First-principles data

Compound & Space group & System & Method & Density of states within about 0.4 eV of the Fermi level [states/eV per atom] \\
\hline
KMo6S8 & R-3 & neutral H interstitial, 30-atom cell & HSE06 & 0.444 \\